Simulation summary

Calculations on the short-circuited IrAl(001)/wz-Zn0.67Mg0.33O(0001)/IrAl(001) heterostructure with each electrode terminated by its Al plane (8 cation planes thick, ordered alloy with zigzag chains of the rarer cation, CsCl-type IrAl strained to fit the film, single domain, at the interface that the polarization points away from) with r²SCAN+rVV10 (remark: not checked against measurements; the electrode is strained by up to 6.2%; an interface reacted) yield a distance from the film's outermost cations to the electrode's first plane of 2.45 Å, a buckling of the electrode's first plane of 0.05 Å, a Bader charge of the nearer half of the electrode of 7.55 e/nm², a mean Bader charge of the film's outermost O of -1.54 e and a greatest height of the film's O beyond its outermost cations of 0.70 Å.
Calculations on a shorted metal-ferroelectric-metal structure of Pca2_1 HfO2(111) with Co(0001) as top and bottom electrodes (6 cation planes thick, hcp Co strained to fit the film, abrupt single-domain model, polarization counted from cubic fluorite, at the interface that the polarization points toward) with r²SCAN+rVV10 (remark: not checked against measurements; an electrode reconstructed) yield a distance from the film's outermost cations to the electrode's first plane of 2.68 Å, a buckling of the electrode's first plane of 0.39 Å, a Bader charge of the nearer half of the electrode of -0.53 e/nm², a mean magnetic moment in the electrode's first plane of 1.78 μB, a mean Bader charge of the film's outermost O of -1.30 e and a greatest height of the film's O beyond its outermost cations of 0.91 Å.
With r²SCAN+rVV10, we obtain for a wurtzite Al0.67Sc0.33N(0001) film sandwiched between two Mo(110) electrodes under short-circuit boundary conditions (8 cation planes thick, ordered alloy with zigzag chains of the rarer cation, bcc Mo strained to fit the film, single domain, with Mg in place of all the outermost cations at its top interface, polarized toward the top interface, at the interface that the polarization points toward) (remark: not checked against measurements; an interface reacted; the film reconstructed here) a distance from the film's outermost cations to the electrode's first plane of 2.64 Å, a buckling of the electrode's first plane of 0.22 Å, a Bader charge of the nearer half of the electrode of 0.63 e/nm², a mean Bader charge of the film's outermost N of -2.09 e and a greatest height of the film's N beyond its outermost cations of 1.43 Å.
Calculations on a shorted capacitor of wurtzite Al0.75Y0.25N (0001) between Hf-ended HfN(111) electrodes (8 cation planes thick, ordered alloy with zigzag chains of the rarer cation, rock-salt HfN strained to fit the film, abrupt single-domain model, at the interface that the polarization points toward) with r²SCAN+rVV10 (remark: not checked against measurements) yield a distance from the film's outermost cations to the electrode's first plane of 2.47 Å, a buckling of the electrode's first plane of 0.20 Å, a Bader charge of the nearer half of the electrode of 2.42 e/nm², a mean Bader charge of the film's outermost N of -2.29 e and a greatest height of the film's N beyond its outermost cations of -0.06 Å.
With r²SCAN+rVV10, we obtain for a shorted capacitor of wurtzite Al0.67Sc0.33N (0001) between Pt(111) electrodes (8 cation planes thick, ordered alloy with zigzag chains of the rarer cation, fcc Pt strained to fit the film, single domain, with In in place of all the outermost cations at its top interface, polarized toward the top interface, at the interface that the polarization points toward) (remark: not checked against measurements) a distance from the film's outermost cations to the electrode's first plane of 2.47 Å, a buckling of the electrode's first plane of 0.06 Å, a Bader charge of the nearer half of the electrode of -3.47 e/nm², a mean Bader charge of the film's outermost N of -1.60 e and a greatest height of the film's N beyond its outermost cations of -0.86 Å.
Calculations on a polar Pca2_1 Hf0.5Zr0.5O2(001) slab between the O faces of two RuO2(100) electrodes shorted together (8 cation planes thick, ordered alloy, rutile RuO2 strained to fit the film, abrupt single-domain model, polarization counted from cubic fluorite, with 1/2 H added for each outermost cation at its top interface, polarized away from the top interface, at the interface that the polarization points away from) with r²SCAN+rVV10 (remark: not checked against measurements; the film reconstructed here) yield a distance from the film's outermost cations to the electrode's first plane of 1.66 Å, a buckling of the electrode's first plane of 0.36 Å, a Bader charge of the nearer half of the electrode of -2.02 e/nm², a mean Bader charge of the film's outermost H of 0.67 e, a mean Bader charge of the film's outermost O of -1.21 e and a greatest height of the film's H beyond its outermost cations of 1.53 Å.
Calculations on a polar Pca2_1 Hf0.5Zr0.5O2(001) slab between the Ti faces of two TiN(111) electrodes shorted together (8 cation planes thick, ordered alloy, rock-salt TiN strained to fit the film, abrupt single-domain model, polarization counted from cubic fluorite, with W in place of the metal of the electrode's first plane at its top interface, polarized toward the top interface, at the interface that the polarization points away from) with r²SCAN+rVV10 (remark: not checked against measurements) yield a distance from the film's outermost cations to the electrode's first plane of 2.80 Å, a buckling of the electrode's first plane of 0.17 Å, a Bader charge of the nearer half of the electrode of 5.64 e/nm², a mean Bader charge of the film's outermost O of -1.40 e and a greatest height of the film's O beyond its outermost cations of 1.71 Å.
With r²SCAN+rVV10, we obtain for a shorted capacitor of polar (Pca21) Hf0.5Zr0.5O2 (001) between W(110) electrodes (8 cation planes thick, ordered alloy, bcc W strained to fit the film, single domain, polarization counted from cubic fluorite, with Ge in place of all the outermost cations at its top interface, polarized away from the top interface, at the interface that the polarization points away from) (remark: not checked against measurements; an interface reacted; the film reconstructed here) a distance from the film's outermost cations to the electrode's first plane of 2.54 Å, a buckling of the electrode's first plane of 0.41 Å, a Bader charge of the nearer half of the electrode of 7.44 e/nm², a mean Bader charge of the film's outermost O of -1.09 e and a greatest height of the film's O beyond its outermost cations of 1.37 Å.
Calculations on a shorted capacitor of polar (Pca21) ZrO2 (001) between Ti-ended TiN(111) electrodes (8 cation planes thick, rock-salt TiN strained to fit the film, abrupt single-domain model, polarization counted from cubic fluorite, with 1/2 O added and 1/2 H added for each outermost cation at its top interface, polarized toward the top interface, at the interface that the polarization points toward) with r²SCAN+rVV10 (remark: not checked against measurements; the film reconstructed here) yield a distance from the film's outermost cations to the electrode's first plane of 2.73 Å, a buckling of the electrode's first plane of 0.21 Å, a Bader charge of the nearer half of the electrode of 9.55 e/nm², a mean Bader charge of the film's outermost H of -0.66 e, a mean Bader charge of the film's outermost O of -1.40 e and a greatest height of the film's H beyond its outermost cations of 1.53 Å.
With r²SCAN+rVV10, we obtain for a polar orthorhombic Hf0.5Zr0.5O2(111) thin film (space group Pca2_1) with platinum (111) top and bottom electrodes shorted together (6 cation planes thick, ordered alloy, fcc Pt strained to fit the film, abrupt single-domain model, polarization counted from cubic fluorite, with 1 O added for each outermost cation at its top interface, polarized away from the top interface, at the interface that the polarization points toward) (remark: not checked against measurements; an electrode reconstructed) a distance from the film's outermost cations to the electrode's first plane of 2.77 Å, a buckling of the electrode's first plane of 0.33 Å, a Bader charge of the nearer half of the electrode of -1.51 e/nm², a mean Bader charge of the film's outermost O of -1.22 e and a greatest height of the film's O beyond its outermost cations of 0.85 Å.
Calculations on a shorted capacitor of wurtzite Al0.67Sc0.33N (0001) on Pt(111) and under W(110) (8 cation planes thick, ordered alloy with zigzag chains of the rarer cation, fcc Pt and bcc W strained to fit the film, abrupt single-domain model, polarized away from the top interface, at the interface that the polarization points away from) with r²SCAN+rVV10 (remark: not checked against measurements; an electrode reconstructed) yield a distance from the film's outermost cations to the electrode's first plane of 2.58 Å, a buckling of the electrode's first plane of 0.26 Å, a Bader charge of the nearer half of the electrode of 3.42 e/nm², a mean Bader charge of the film's outermost N of -2.00 e and a greatest height of the film's N beyond its outermost cations of 0.92 Å.
With r²SCAN+rVV10, we obtain for a shorted MIM capacitor with a monoclinic (P21/c) Hf0.5Zr0.5O2(001) dielectric and Rh(110) electrodes (8 cation planes thick, ordered alloy, clamped to the polar phase's lattice, twofold axis a along the polar phase's long axis, fcc Rh strained to fit the film, abrupt single-domain model, at the wider of its two interfaces) (remark: not checked against measurements) a distance from the film's outermost cations to the electrode's first plane of 2.63 Å, a buckling of the electrode's first plane of 0.17 Å, a Bader charge of the nearer half of the electrode of 0.06 e/nm², a mean Bader charge of the film's outermost O of -1.20 e and a greatest height of the film's O beyond its outermost cations of 1.07 Å.